First-principles data

formula	symmetry	case	theory	remark	γ$_{surf}$ [J/m²]
Mg27Cd8SnTe36	Pm	(100) surface	DFT (r2SCAN)	-	0.31
tellurantimony (Sb$_{2}$Te$_{3}$)	-	(0001)-oriented surface	r2SCAN+rVV10	-	0.16
TiTaMo	No. 156	(21$\bar{3}$0)-oriented surface	DFT (r2SCAN)	-	2.64
double perovskite Sr$_{2}$FeWO$_{6}$	-	(101)-oriented surface	DFT (r2SCAN)	perhaps lowered by a distortion	1.05
LaZr$_{3}$N$_{5}$	No. 12	(20$\bar{5}$)-oriented surface	DFT (r2SCAN)	-	1.75
Mg3MoO6	R-3	(21-34) surface	DFT (r2SCAN)	-	1.20
Ba7Sr6Hg(O2)14	P-1	(021) surface	DFT (r2SCAN)	may be polar	0.46
K$_{8}$Hg$_{3}$CdTe$_{4}$	No. 221	(310)-oriented surface	r2SCAN+rVV10	-	0.42
TlO(OH)	No. 31	(120)-oriented surface	r2SCAN+rVV10	-	0.86
SrNb2Se4	P21/m	(100) surface	r2SCAN+rVV10	-	0.72
RbCa$_{2}$Au$_{4}$	No. 71	(110)-oriented surface	DFT (r2SCAN)	-	0.50
Zr2RuPd2	I4/mmm	(105) surface	DFT (r2SCAN)	-	1.89